Task: estimate the r2SCAN result for Sr5Zn4Al intermetallic (P4/mmm, #123) (remark: doubtful: it includes the strain energy of another functional's geometry).
Answer: formation energy -0.15 eV per atom

Task: estimate the PBE result for cesium copper aluminum iodide (Cs2CuAlI6) (Fm-3m, #225).
Answer: formation energy -0.95 eV per atom

Task: estimate the r2SCAN result for L10 MnPd (remark: not the ground state; doubtful: it includes the strain energy of another functional's geometry).
Answer: formation energy -0.49 eV per atom

Task: estimate the r2SCAN result for PtMoSe4 (P2/m) (remark: doubtful: it includes the strain energy of another functional's geometry).
Answer: formation energy -0.33 eV per atom

Q: What does PBEsol give for Y4Sc3InN8 (P2/m)?
A: The formation energy is -1.66 eV per atom.

Q: What does WC give for GeTiO3 (Pm-3m)?
A: The formation energy is -2.05 eV per atom.

Q: What does MACE-MPA-0 (machine-learned potential) give for cadmium lead selenide (CdPbSe2) (P-4m2, #115)?
A: The formation energy is -0.49 eV per atom.

Q: What does PET-OMAD-S (machine-learned potential) give for Cs4HgCdTe2 (R-3m)?
A: The formation energy is -0.66 eV per atom.

Q: What does SCAN give for HfTi2SiO8 (C2/m, #12) (remark: doubtful: it includes the strain energy of another functional's geometry)?
A: The formation energy is -3.35 eV per atom.

Task: estimate the r2SCAN result for Pb2SbNbO6 (Amm2, #38) (remark: doubtful: it includes the strain energy of another functional's geometry).
Answer: formation energy -1.81 eV per atom

Task: estimate the SevenNet-l3i5 (machine-learned potential) result for Hf2CN (Pm).
Answer: formation energy -1.46 eV per atom

Task: estimate the PBE+D3(BJ) result for W3SnS4Te4 (P3m1, #156).
Answer: formation energy -0.34 eV per atom

Task: estimate the PBE result for titanium zirconium niobium silicide (TiZr2NbSi4) (Pmmm, #47).
Answer: formation energy -0.49 eV per atom

Q: What does LDA give for SnGe6C (P3m1, #156)?
A: The formation energy is 0.42 eV per atom.

Q: What does PET-OMat-S+D3(BJ) (machine-learned potential) give for B2NP (Amm2)?
A: The formation energy is -0.23 eV per atom.

Q: What does PBE+U give for sodium iron oxide (Na8Fe5O10) (Cm, #8)?
A: The formation energy is -1.60 eV per atom.